Simulation summary

Within transition-state theory on rev-vdW-DF2//r2SCAN+rVV10 (no better than guessing on published processes), the initial uptake of tetrakis(dimethylamido)hafnium after the inhibitor butyl(dimethylamino)dimethylsilane (100 Pa; a layer with a one-molecule gap in each cell wherever it stays) on bare W(110) versus amorphous Si3N4 with 4.3 NH2 and 4.3 NH per nm² (precursor at 10 Pa) (remark: this method missed its lab check on sticking probabilities; first steps on ideal surfaces, not a film's selectivity; one patch of a glass that a learned potential made; the limits are for a further step that takes 1 s or no time; the slab has a lower form; this approach missed its lab check on selectivity; uptake on W(110) is rough) is found to have a lower bound on log10 of the ratio of uptake rates, W(110) to Si₃N₄, at 250 °C of -5.9, a lower bound on log10 of the ratio of uptake rates, W(110) to Si₃N₄, at 350 °C of -5.0, an upper bound of log_10(r_W(110)/r_Si₃N₄), r = uptake rate, at 250 °C of -3.5 and an upper bound of log_10(r_W(110)/r_Si₃N₄), r = uptake rate, at 350 °C of -2.9.